Simulation summary

InBa2O3Br in P6_3/mmc, No. 194 was studied in DFT (r2SCAN), where its volume equals 23 Å³ per atom.

Within DFT (r2SCAN), BiLaLi2I6 in P2_1/m, No. 11 is found to have a volume of 40 Å³ per atom.